Computed values

formula; symmetry; case; functional; result
TiAu2Al; P63/mmc; -; hybrid DFT (HSE06); D(E) averaged from about 0.2 eV below to about 0.2 eV above EF 0.446 states/eV per atom
Mo3Rh2Cu3; P-4m2; -; BEEF-vdW; D(E) averaged from about 0.2 eV below to about 0.2 eV above EF 0.777 states/eV per atom
LaIr₂Al₃; P6/mmm, No. 191; -; hybrid DFT (HSE06); D(E) averaged from about 0.2 eV below to about 0.2 eV above EF 0.290 states/eV per atom
Mo₃S₂Se₂Te₂; P3m1, No. 156; -; DFT (r2SCAN); D(E) averaged from about 0.2 eV below to about 0.2 eV above EF 0.361 states/eV per atom
HfNb₂Pt; P4₂/mmc, No. 131; -; vdW-DF; D(E) averaged from about 0.2 eV below to about 0.2 eV above EF 0.746 states/eV per atom
PdCuS₂; Pmna, No. 53; -; MS-PBEl; D(E) averaged from about 0.2 eV below to about 0.2 eV above EF 0.283 states/eV per atom
CGeSi₃; R3m, No. 160; -; vdW-DF3-opt1; D(E) averaged from about 0.2 eV below to about 0.2 eV above EF 0.118 states/eV per atom
Zr₃FeO; Pm-3m, No. 221; at the lattice parameters of Zr₃TiO; DFT (r2SCAN); "D(E) averaged from about 0.2 eV below to about 0.2 eV above EF 0.809 states/eV per atom; spin polarization ratio near the Fermi energy -25.84 %; max. atomic spin moment ms 3.188 μB"